DFT results

When Mg on Al's site in Sr3Al2As4 in C2/c is calculated with r²SCAN+rVV10 with HSE06 band edges (remark: further charges may be stable), the E(0/−) - E$_{VBM}$ is 0.02 eV and the E$_{CBM}$ - E(0/−) is 1.76 eV.
We ran HSE06 on a fluorine dopant on a sulfur site in ordered CdTe$_{0.2}$S$_{0.8}$ in I$\bar{4}$m2 (site 4f at 0 0.5 0.05) and found that its E(+/0) - E$_{VBM}$ is 1.36 eV and its E$_{CBM}$ - E(+/0) is 0.02 eV.
We ran r2SCAN on TiCoGe(0001) surface in P$\bar{6}$2m (outermost layer Co$_3$Ge$_2$, subsurface Ti$_3$Ge and, on the other side, outermost layer Ti$_3$Ge, subsurface Co$_3$Ge$_2$) and found that its mean surface excess energy per unit area is 2.36 J/m^2 and its mean direction-averaged surface stress (tensile positive) is 0.6 N/m.
When a nitrogen antisite on the zinc site in orthorhombic ZnSiN$_2$ in Pna2$_1$ is calculated with HSE06, the E(2+/+) - E$_{VBM}$ is 0.70 eV, the E$_{CBM}$ - E(2+/+) is 4.13 eV, the E(+/0) - E$_{VBM}$ is 1.90 eV, the E$_{CBM}$ - E(+/0) is 2.93 eV, the E(0/−) - E$_{VBM}$ is 2.37 eV and the E$_{CBM}$ - E(0/−) is 2.46 eV.
We ran r2SCAN on a vacancy–aluminum defect pair (Vac$_{\mathrm{O}}$–Al$_{\mathrm{Zr}}$) in m-ZrO$_2$ (remark: at or just beyond a band edge in HSE06) and found that its E(−/2−) - E$_{VBM}$ is 4.41 eV.
When S on N's site in Mg4TiN4 in P-1 (site 2i at 0.34 0.32 0.53) is calculated with r²SCAN with HSE06 band edges (remark: further charges may be stable), the E$_{CBM}$ - E(+/0) is 0.04 eV.
When a vacancy–gallium defect pair (Vac$_{\mathrm{In}}$–Ga$_{\mathrm{Zn}}$) in InGaZnO$_4$ in P2/m (an ordered alloy) is calculated with HSE06 (remark: Ga_Zn–v_In can rearrange into a lower defect), the E(−/2−) - E$_{VBM}$ is 1.25 eV and the E$_{CBM}$ - E(−/2−) is 1.73 eV.
We ran r²SCAN with HSE06 band edges on interstitial P in Ga2SbP in I-42d and found that its ZPL of the conduction-band-to-defect transition (initial charge state 0) is 0.94 eV, its reorganization energy for electron capture by the q = 0 defect is 0.26 eV, its ⟨ħω⟩ (e⁻ capture, initial q = 0) is 25 meV, its Huang–Rhys factor (lower bound) for electron capture in the 0 charge state is 10.3, its classical barrier for nonradiative electron capture in the 0 charge state is 0.45 eV and its emission maximum assuming radiative electron capture by a center of charge 0 is 0.68 eV.
We ran r²SCAN+rVV10 with HSE06 band edges on O vacancy in ZrMo2O8 in P-3m1 (site 2d at 1/3 2/3 0.62) (remark: further charges may be stable; The perfect crystal gains by a distortion that a defect or a carrier set off in another calculation, so it is probably unstable at 0 K, and these numbers are for the undistorted form) and found that its no. of unpaired electrons for defect charge +2 is 0.00, its no. of unpaired electrons for defect charge +1 is 1 and its no. of unpaired electrons for defect charge 0 is 0.00.
We ran r²SCAN+rVV10 on PtGeTe$_4$ in C2/m and found that its DOS at the Fermi level (SOC included) is 0.36 per eV per atom.
We ran r²SCAN+rVV10 with HSE06 band edges on a substitutional N impurity at the Te site (NTe) in tetragonal BeHgTe2 in No. 122 and found that its E(0/−) - E$_{VBM}$ is 0.02 eV and its E$_{CBM}$ - E(0/−) is 1.88 eV.
When LiEu$_4$(CN$_2$)$_3$I$_3$(11$\bar{2}$1) surface in P6$_3$/mmc (outermost layer N, subsurface I, Eu, N, LiC$_2$ (out of LiC$_3$), N, Eu, I, N and Eu$_2$I, from the bulk band edges) is calculated with HSE06, the CBM depth below vacuum is 1.34 eV.
When Pr$_2$TiO$_5$(210) surface in Pnma (outermost layer 3 O, subsurface 2 O, from the bulk band edges) is calculated with r2SCAN (remark: 4f levels left out), the CBM depth below vacuum is 2.29 eV.
When a sulfur vacancy defect in HgCd$_2$SeS$_2$ in Cmc2$_1$ (in the growth that favours it most) is calculated with r²SCAN+rVV10 with HSE06 band edges (remark: further charges may be stable), the defect formation energy at mid-gap is 1.45 eV.
We ran r2SCAN on BaIrGe$_3$(101) surface in I4mm (outermost layer half a layer of Ba, subsurface Ge and Ir and, on the other side, outermost layer half a layer of Ba, subsurface Ge and Ge) and found that its mean surface excess energy per unit area is 0.94 J/m^2 and its mean direction-averaged surface stress (tensile positive) is 1.6 N/m.
When a monoclinic C14H8AgN5(11-1) slab in No. 15 (2 H termination above 2 C) is calculated with r²SCAN+rVV10, the γ$_{surf}$ is 0.14 J/m^2.
When NiCoSe$_4$ in P2/m is calculated with r²SCAN+rVV10, the exfoliation energy is 35.6 meV/Å², the energy of exfoliation is 128 meV/atom, the exfoliation energy without layer relaxation is 46.2 meV/Å², the single-layer electronic density of states at the Fermi energy is 0.38 per eV per atom and the work function W of the 2D sheet is 5.62 eV.
When LaRuBN(110) surface in P4/nmm (outermost layer LaBN, subsurface Ru) is calculated with r2SCAN, the E$_{vac}$ − E$_F$ is 2.01 eV.
We ran r²SCAN+rVV10 on InAsS$_3$(001) surface in Pnma (outermost layer S, subsurface As) and found that its calculated surface gap is 1.11 eV.
We ran r2SCAN on C(110) surface in Fd$\bar{3}$m (outermost layer half a layer of C, subsurface C, from the bulk band edges) and found that its CBM depth below vacuum is 1.32 eV. Experimentally, it has an electron affinity of 1.4 eV (diamond, single crystal, (110) face, oxygen-terminated surface, UPS).
When Ti$_2$MoSn(110) surface in P4/mmm (outermost layer Ti$_2$MoSn, subsurface Ti$_2$MoSn) is calculated with r2SCAN, the outward displacement of the outermost Ti atoms relative to the slab centre is -0.14 Å, the outward displacement of the outermost Mo atoms relative to the slab centre is -0.11 Å and the outward displacement of the outermost Sn atoms relative to the slab centre is 0.42 Å.
When the (10-10) surface of La3CrWO6S3 in P63/m (ending in half a plane of Cr over S) is calculated with r2SCAN, the occupied surface-state level above the bulk VBM is 0.45 eV, the energy of the lowest unoccupied surface state below the CBM is 0.40 eV and the directionally averaged tensile surface stress is 1.8 N/m.
We ran r²SCAN+rVV10 with HSE06 band edges on an arsenic dopant on a tellurium site in InGeTe$_3$ in P$\bar{3}$1m (remark: further charges may be stable) and found that its no. of unpaired electrons for defect charge +2 is 1 and its no. of unpaired electrons for defect charge -1 is 0.00.
When beta-BeO(001) surface (outermost layer BeO, subsurface BeO, from the bulk band edges) is calculated with r2SCAN, the CBM depth below vacuum is -0.55 eV. Experimentally, BeO (P63mc) has an electron affinity of 1.5 eV.
When Al on Hf's site next to Ga on Hf's site in HfZrO4 in Pc (an ordered alloy) is calculated with HSE06 (remark: some electrons of Al_Hf–Ga_Hf(-4) may be the host's own; Al_Hf–Ga_Hf(-4) may not be converged), the total magnetization for charge state q = -4 is 0 Bohr magnetons.
When WC-type MoC(10$\bar{1}$1) surface (outermost layer C, subsurface Mo) is calculated with r2SCAN, the E$_{vac}$ − E$_F$ is 4.38 eV. Experimentally, MoC (phase not stated) has a work function of 3.8 eV.
When Ca$_4$Bi$_2$O$_9$ in P$\bar{3}$c1 is calculated with r2SCAN, the atomic volume is 14.4 Å³/atom.
When a chlorine dopant on an oxygen site in LuBiO$_3$ in C2/c (site 8f at 0.17 0.46 0.37) is calculated with r²SCAN with HSE06 band edges, the no. of unpaired electrons for defect charge +1 is 0.00, the no. of unpaired electrons for defect charge 0 is 1 and the no. of unpaired electrons for defect charge -1 is 0.00.
When ordered Cd$_{0.5}$Zn$_{0.5}$Te$_{0.25}$Se$_{0.75}$(30$\bar{1}$) surface in C2 (outermost layer Cd$_2$Zn$_2$TeSe$_3$, subsurface Cd$_2$Zn$_2$TeSe$_3$, from the bulk band edges) is calculated with r²SCAN+rVV10, the CBM depth below vacuum is 4.49 eV.
When a dilute Sn impurity in D023-ZrGa$_3$ in I4/mmm is calculated with r2SCAN (remark: it replaces Ga; with a chemical potential of -0.16 eV for the replaced atom), the heat of solution ΔH$_{sol}$ from the pure element is 0.33 eV.
When a chromium dopant on a tin site in chalcopyrite BeSnAs$_2$ is calculated with r²SCAN with HSE06 band edges, the emission linewidth at 300 K for electron capture by the 0 charge state is 0.25 eV.
We ran r²SCAN+rVV10 on ordered Ba$_{0.5}$Sr$_{0.5}$AgP(10$\bar{1}$1) surface in P$\bar{3}$m1 (outermost layer half a layer of Sr, subsurface Ag) and found that its γ$_{surf}$ is 0.95 J/m^2.